[ωB97M-V/C-PCM//B3LYP-D4] Ga-O bond scission in Ga(OH)2(H2O)-OSi(OH)3 (Ga silicate cluster model) by H2O2 in water without O-O bond cleavage, 3 further explicit waters, etchant at 1 mol/L, a path on which the metal first binds the new group (remark: this method missed its lab check; includes the metal's uptake of water; the metal may hold too few waters; forms with a further bridge, which can be much lower, were left out): IM3 free energy (ΔG) measured from the separate reactants at 25 °C with a new group other than water attached to the metal before bond cleavage = 9.5 kJ/mol, fourth transition-state free energy with respect to infinitely separated reactants (gallium–oxygen bond cleavage, 25 °C) = 32.6 kJ/mol, Gibbs energy ΔG of the post-reactive complex relative to the reactants at infinite separation (25 °C) = 13.5 kJ/mol
[HSE06-D3(BJ)//r2SCAN+rVV10] InF3 (01-12), reaction In(tfac)2* + F* → In vacancy + InF(tfac)2(g) (tfac = trifluoroacetylacetonate) at a top In atom (originally bonded to 6 F), 1.17 nm² cell (remark: not checked against measurements; a state may be metastable): energy cost of releasing the etch product from the surface into the gas phase = 3.81 eV
[r2SCAN] oxygen vacancy near the a-Y2O3/a-SiO2 interface, 5.3 Å into the amorphous Y2O3 from interface 1, at a site bonded to 3 Y, Fermi level at the VBM of amorphous Y2O3, against O2 molecules (remark: one site in one model; not checked against measurements): formation energy for a defect charge of +1 = 3.11 eV, formation energy for a defect charge of 0 = 6.52 eV
[one-shot HSE06 on r2SCAN+rVV10 orbitals and geometries] self-standing CeO2(111) film of 6 cationic layers derived from the bulk Fm-3m fluorite structure, 1×2 cell, bare, doped with 1 Zr for Ce per 102 Å² cell, dopants in the middle layers (remark: not checked against measurements; the k-mesh can miss a band edge): E_vac − E_VBM averaged over both surfaces = 7.14 eV